Computed values

Formula & Symmetry & Functional & Result \\
\hline
orthorhombic manganese(IV) fluoride (MnF₄) & Pnma & r²SCAN+U+rVV10 & electron density of states mass 5.9 m_e; effective density of conduction states at 300 K 3.6e+20 per cm³; distance to the next conduction band of its spin 0.00 eV; hole mass 19 m_e; hole density of states mass 24 m_e; effective density of valence states at 300 K 2.9e+21 per cm³ \\
hexagonal CeHICl & P6₃mc & r²SCAN+rVV10 & electron density of states mass 24 m_e; effective density of conduction states at 300 K 3e+21 per cm³; distance to the next conduction band of its spin 0.00 eV; distance to the conduction bottom of the other spin 0.78 eV; hole density of states mass 24 m_e; effective density of valence states at 300 K 2.9e+21 per cm³ \\
hexagonal Sm₃NiGaS₇ & P6₃ & DFT-r2SCAN & electron density of states mass 5.8 m_e; effective density of conduction states at 300 K 3.5e+20 per cm³; distance to the next conduction band of its spin 0.00 eV; hole mass 2.4 m_e; hole density of states mass 6.4 m_e; effective density of valence states at 300 K 4.1e+20 per cm³ \\
monoclinic K₅NpS₆ & C2/m & r²SCAN+rVV10 & electron density of states mass 34 m_e; effective density of conduction states at 300 K 5e+21 per cm³; distance to the next conduction band 0.39 eV; hole mass 4.8 m_e; hole density of states mass 6.7 m_e; effective density of valence states at 300 K 4.3e+20 per cm³ \\